| Crystal | Symmetry | Theory | Formation energy from the elements [eV/atom] | experimental value |
|---|---|---|---|---|
| orthorhombic LaRh | No. 63 | r²SCAN | -0.8 | formation enthalpy = -113 kJ/mol (298 K, high temperature calorimetry) |